First-principles data

## a-Al₂O₃ with a surface OH coverage of 7.2 per nm², bis(tert-butylimido)bis(dimethylamido)molybdenum adsorbed on a full inhibitor layer of aniline (bound by aniline + OH* → C6H6N* + H2O; 4.5 per nm²), surface cell area 1.11 nm², p = 10 Pa
transition-state theory on ωB97M-V//r2SCAN+rVV10 results
remark: not checked against measurements; crowded by its periodic images; one patch of a glass that a learned potential made; the slab has a lower form; with estimated vibrations
log10 of the equilibrium fractional coverage by the intact molecule, ignoring reactions (250 °C): -7.6

## amorphous SiO2 with 4.1 OH per nm², (1,3-cyclohexadiene)(p-cymene)ruthenium adsorbed on a full inhibitor layer of (dimethylamino)trimethylsilane (bound by SiMe3(NMe2) + H* → SiC3H9* + C2H7N; 2.8 per nm²), less one molecule per cell,, 1.45 nm² cell, gas at 10 Pa
transition-state theory on rev-vdW-DF2//r2SCAN+rVV10 results
remark: not checked against measurements; one patch of a glass that a learned potential made; the slab has a lower form; with estimated vibrations
log10 of the equilibrium fractional coverage by the intact molecule, ignoring reactions (250 °C): -8.3

## clean copper (111) surface, tetrakis(dimethylamido)hafnium adsorbed on a full inhibitor layer of 1,2,4-triazole (bound by triazole → C2H2N3* + ½ H2; 5.4 per nm²), less one molecule per cell,, surface cell area 1.48 nm², p = 10 Pa
transition-state theory on r2SCAN+rVV10 results
remark: not checked against measurements; a better pose may have been missed; the inhibitors move aside, over an unknown barrier; with estimated vibrations
log10 of the equilibrium fractional coverage by the intact molecule, ignoring reactions (250 °C): -4.1

## bare W(110), MoOCl4 adsorbed on a full inhibitor layer of 3-hexyne (bound by hexyne → C6H9* + ½ H2; 3.4 per nm²), 1.48 nm² cell, gas at 10 Pa
transition-state theory on rev-vdW-DF2//r2SCAN+rVV10 results
remark: not checked against measurements; each molecule is taken to wait as the bound ion; the adsorbed precursor is ionized, so this holds only at about one per cell; with estimated vibrations
log10 of the equilibrium fractional coverage by the intact molecule, ignoring reactions (400 °C): -3.0

## amorphous Si₃N₄ film surface with NH₂ and NH site densities of 4.3 and 4.3 nm⁻², respectively, (benzene)(1,3-cyclohexadiene)ruthenium adsorbed on a full inhibitor layer of acetic acid (bound by AcOH + NH2* → C2H3O2* + NH3; 4.3 per nm²), less one molecule per cell,, surface cell area 1.16 nm², p = 10 Pa
transition-state theory on r2SCAN+rVV10 results
remark: not checked against measurements; one patch of a glass that a learned potential made; the slab has a lower form; with estimated vibrations
log10 of the equilibrium fractional coverage by the intact molecule, ignoring reactions (250 °C): -6.5

## bare Ru(0001), bis(cyclopentadienyl)ruthenium adsorbed on a full inhibitor layer of 3-hexyne (bound by hexyne → C6H9* + ½ H2; 3.2 per nm²), less one molecule per cell,, 1.57 nm² cell, gas at 10 Pa
transition-state theory on optB88-vdW//r2SCAN+rVV10 results
remark: not checked against measurements; with estimated vibrations
log10 of the equilibrium fractional coverage by the intact molecule, ignoring reactions (250 °C): -6.9

## H/O/TiN(111) with a full O layer on the next-layer N sites and an H:O ratio of 1:3, H sitting on O, ethanol adsorbed, surface cell area 0.93 nm², p = 10 Pa
transition-state theory on rev-vdW-DF2//r2SCAN+rVV10 results
remark: not checked against measurements
log10 of the equilibrium fractional coverage by the intact molecule, ignoring reactions (250 °C): -5.9

## a-HfO₂ with a surface OH coverage of 6.7 per nm², butyltrihydroxysilane adsorbed, surface cell area 1.19 nm², p = 10 Pa
transition-state theory on ωB97M-V//r2SCAN+rVV10 results
remark: not checked against measurements; one patch of a glass that a learned potential made
log10 of the equilibrium fractional coverage by the intact molecule, ignoring reactions (250 °C): 0.0